First-principles data

| formula | system | functional | remark | log10 of an upper bound on the high-pressure rate constant in s⁻¹ (200 °C) | log10 of an upper bound on the high-pressure rate constant in s⁻¹ (300 °C) | log10 of an upper bound on the high-pressure rate constant in s⁻¹ (400 °C) |
|---|---|---|---|---|---|---|
| gas-phase reaction SiCl3(NHEt) → SiCl3 + NHEt | - | a collision-limit estimate on PBE0-D3(BJ) | not checked against measurements | -26.4 | -18.5 | -12.8 |
| gas-phase reaction Ge(NEtMe)2 → Ge(NEtMe) + NEtMe | - | a collision-limit estimate on r2SCAN-D4//PBE0-D3(BJ) | not checked against measurements | -8.3 | -3.3 | 0.3 |
| gas-phase reaction WF3(OH)3 → WF2(OH)3 + F | - | a collision-limit estimate on CCSD(T)//PBE0-D3(BJ) | not checked against measurements | -32.2 | -23.5 | -17.4 |
| gas-phase reaction NbF4 → NbF3 + F | - | a collision-limit estimate on CCSD(T)//PBE0-D3(BJ) | not checked against measurements; a ground state's spin is unsure | -43.1 | -32.6 | -25.2 |
| gas-phase reaction Zr(OMe)3(SH) → Zr(OMe)3 + SH | - | a collision-limit estimate on r2SCAN-D4//PBE0-D3(BJ) | not checked against measurements | -23.2 | -15.9 | -10.8 |
| the gas-phase reaction ZrCp(OiPr)3 → ZrCp(OiPr)2 + OiPr | - | a collision-limit estimate on ωB97M(2)//PBE0-D3(BJ) | not checked against measurements | -30.2 | -21.4 | -15.2 |
| gas-phase reaction Ni(CO)3(NMe3) → Ni(CO)3 + NMe3 | - | a collision-limit estimate on CCSD(T)//PBE0-D3(BJ) | not checked against measurements; the program warned about an electronic state | 8.2 | 10.0 | 11.3 |
| gas-phase reaction ZnMe(Me-amd) → ZnMe + Me-amd | Me-amd: N,N'-dimethylacetamidinato | a collision-limit estimate on ωB97M(2)//PBE0-D3(BJ) | not checked against measurements | -22.5 | -15.3 | -10.3 |
| gas-phase reaction Co(Me-amd)2 → Co(Me-amd) + Me-amd | Me-amd: N,N'-dimethylacetamidinato | a collision-limit estimate on PBE0-D3(BJ) | not checked against measurements; a ground state's spin is unsure | -24.0 | -16.4 | -11.0 |
| gas-phase reaction AlMe2(CF3) → AlMe(CF3) + Me | - | a collision-limit estimate on CCSD(T)//PBE0-D3(BJ) | not checked against measurements | -20.8 | -14.1 | -9.3 |
| gas-phase reaction MoCl4(NMe2) → MoCl4 + NMe2 | - | a collision-limit estimate on ωB97M-V//PBE0-D3(BJ) | not checked against measurements; unsure, as CCSD(T) disagrees | 1.1 | 4.1 | 6.2 |
| gas-phase reaction SnF4(thf) → SnF4 + THF | thf: tetrahydrofuran | a collision-limit estimate on r2SCAN-D4//PBE0-D3(BJ) | not checked against measurements | 6.5 | 8.4 | 9.8 |